First-principles data

| crystal | system | theory | remark | result |
|---|---|---|---|---|
| α-cristobalite SiO2(101) with 4.9 single silanols per nm² | C atom (in C10H18HfNO; bonded to 3 H and N; one of 2 alike) of the adsorbed product of the step O-Hf(C5H5)(NMe2)2* + iPrOH → O-Hf(C5H5)(NMe2)(OiPr)* + HNMe2 (earlier: HfCp(NMe2)3 binds at O-H and loses NMe2 as HNMe2), coverage 0.61 per nm² | HSE06 ΔSCF on r2SCAN+rVV10 geometries | its lab check passed, but had no case like this; the product may have lower forms | C 1s BE (vs. E_vac of the adsorbate-free surface, one-point calibration to experiment) 290.89 eV |
| (2×2)-O/Ru(0001) (0.25 ML, hcp hollow) | C atom (bonded to 2 H and 2 C; one of 2 alike) of intact adsorbed BuNH2, areal coverage of 0.99 per square nanometer | r2SCAN ΔSCF on r2SCAN+rVV10 geometries | its lab check passed, but had no case like this; the hole is probably overscreened in this small cell | C 1s core-level binding energy (CLBE, Fermi-level reference, aligned to one measured peak) 284.86 eV |
| bare Mo(110) slab | C atom (bonded to 3 H and N; one of 8 alike) of intact adsorbed Hf(NMe2)4, areal coverage of 0.89 per square nanometer | RPBE ΔSCF on r2SCAN+rVV10 geometries | its lab check passed, but had no case like this; the hole is probably overscreened in this small cell; a charge-transfer final state, so the main line may lie higher | C 1s core-level binding energy (CLBE, Fermi-level reference, aligned to one measured peak) 286.46 eV |
| hydroxylated monoclinic HfO2 (-111) facet with 2.3 terminal OH and 2.3 μ-OH groups per nm² | C atom (bonded to 3 H and In, and to Hf of the surface) of intact adsorbed InMe3, areal coverage of 0.76 per square nanometer | r2SCAN ΔSCF on r2SCAN+rVV10 geometries | its lab check passed, but had no case like this | C 1s BE (vs. E_vac of the adsorbate-free surface, one-point calibration to experiment) 288.44 eV |